Task: estimate the r²SCAN+rVV10//rev-vdW-DF2 result for Al(C2H5)Cl2 adsorbed on Al/Cu-terminated θ-CuAl2(101) (remark: the same calculation in rev-vdW-DF2 missed its lab check on binding energies).
Answer: harmonic free energy of adsorption at 10 Pa (200 °C) -0.39 eV, harmonic free energy of adsorption at 10 Pa (300 °C) -0.13 eV and harmonic free energy of adsorption at 10 Pa (400 °C) 0.13 eV

Q: What does rev-vdW-DF2 give for ZrBr4 adsorbed on Al-terminated D023-ZrAl3(110) (remark: this method missed its lab check on binding energies)?
A: The harmonic free energy of adsorption at 10 Pa (200 °C) is -1.12 eV, the harmonic free energy of adsorption at 10 Pa (300 °C) is -0.85 eV and the harmonic free energy of adsorption at 10 Pa (400 °C) is -0.57 eV.

Q: What does rev-vdW-DF2 give for CH<sub>2</sub>CHCHCH<sub>2</sub>(ads) on Ir(100) (remark: this method missed its lab check on binding energies)?
A: The harmonic free energy of adsorption at 10 Pa (200 °C) is -1.65 eV, the harmonic free energy of adsorption at 10 Pa (300 °C) is -1.36 eV and the harmonic free energy of adsorption at 10 Pa (400 °C) is -1.08 eV.

Task: estimate the rev-vdW-DF2 result for MoH2Cp2 adsorbed on Mo(111) (remark: this method missed its lab check on binding energies; an adsorbate's ring lies on the surface, and has nearly left its metal; some starts fell apart, so it may be short-lived).
Answer: harmonic free energy of adsorption at 10 Pa (200 °C) -4.04 eV, harmonic free energy of adsorption at 10 Pa (300 °C) -3.76 eV and harmonic free energy of adsorption at 10 Pa (400 °C) -3.48 eV